{"compound": "TaN", "space_group": "P-62m", "system": "ε-phase structure, in shear on (01-10) along [2-1-10], other stresses relaxed", "method": "DFT-r2SCAN", "minimum eigenvalue of the acoustic tensor at 24.5% shear strain [GPa]": 18.9}
{"compound": "ZrN (zirconium nitride)", "space_group": "Fm3̄m", "system": "relaxed [100] tensile loading at a fixed hydrostatic pressure of 4 GPa, with the pressurized crystal as the stress and strain reference", "method": "DFT-r2SCAN", "remark": "past the first instability in r2SCAN", "stiffness of the softest long-wavelength acoustic mode at a tensile strain of 10% [GPa]": 73.8, "stiffness of the softest long-wavelength acoustic mode at a tensile strain of 12.5% [GPa]": 12.6}
{"compound": "RuSi (ruthenium monosilicide)", "space_group": "Pm3̄m", "system": "relaxed [100] tensile loading at a fixed hydrostatic pressure of 8 GPa, with the pressurized crystal as the stress and strain reference", "method": "DFT-r2SCAN", "remark": "past the first instability in r2SCAN", "stiffness of the softest long-wavelength acoustic mode at a tensile strain of 10% [GPa]": 25.5}
{"compound": "TiSi2", "space_group": "Fddd", "system": "C54 structure, axes b < a < c, in uniaxial strain normal to (010), lateral lattice held", "method": "DFT-r2SCAN", "stiffness of the softest long-wavelength acoustic mode at a tensile strain of 12% [GPa]": 48.4, "stiffness of the softest long-wavelength acoustic mode at a tensile strain of 15% [GPa]": 32.5}
{"compound": "Ag (silver)", "space_group": "Fm3̄m", "system": "under [100] uniaxial tensile stress", "method": "DFT-r2SCAN", "remark": "past the first instability in r2SCAN", "stiffness of the softest long-wavelength acoustic mode at a tensile strain of 12.5% [GPa]": -3.0, "stiffness of the softest long-wavelength acoustic mode at a tensile strain of 20% [GPa]": -10.1, "stiffness of the softest long-wavelength acoustic mode at a tensile strain of 30% [GPa]": -13.5}
{"compound": "ScN (scandium nitride)", "space_group": "Fm3̄m", "system": "fully relaxed (110)[11̄0] shear deformation", "method": "DFT-r2SCAN", "remark": "past the first instability in r2SCAN", "minimum eigenvalue of the acoustic tensor at 7% shear strain [GPa]": 120.3, "minimum eigenvalue of the acoustic tensor at 14% shear strain [GPa]": 79.7, "minimum eigenvalue of the acoustic tensor at 24.5% shear strain [GPa]": 14.9}
{"compound": "BeSe (beryllium selenide)", "space_group": "F4̄3m", "system": "fully relaxed (111)[112̄] shear deformation", "method": "DFT-r2SCAN", "minimum eigenvalue of the acoustic tensor at 42% shear strain [GPa]": 6.4}
{"compound": "GeTe (germanium telluride)", "space_group": "R3m", "system": "polar rhombohedral phase, uniaxial tensile stress along [21̄1̄3], lateral stresses relaxed", "method": "DFT-r2SCAN", "stiffness of the softest long-wavelength acoustic mode at a tensile strain of 8.8% [GPa]": 2.8}
{"compound": "BeTe (beryllium telluride)", "space_group": "F4̄3m", "system": "under [110] uniaxial tensile stress", "method": "DFT-r2SCAN", "stiffness of the softest long-wavelength acoustic mode at a tensile strain of 20% [GPa]": 6.4}
{"compound": "Ge", "space_group": "P63/mmc", "system": "hexagonal-diamond structure, in tension along [10-10], other stresses relaxed", "method": "DFT-r2SCAN", "stiffness of the softest long-wavelength acoustic mode at a tensile strain of 17.5% [GPa]": 11.2}
{"compound": "TaAl₃ (tantalum trialuminide)", "space_group": "I4/mmm", "system": "D0₂₂ structure, equibiaxial tension in (001), normal direction relaxed", "method": "DFT-r2SCAN", "stiffness of the softest long-wavelength acoustic mode at 12% biaxial strain [GPa]": 32.6}
{"compound": "Ru", "space_group": "Fm-3m", "system": "in biaxial tension in (111), equal strains in the plane, free along its normal", "method": "DFT-r2SCAN", "remark": "run without spin, though a magnetic state lies lower at the highest stress", "stiffness of the softest long-wavelength acoustic mode at 2% biaxial strain [GPa]": 110.9}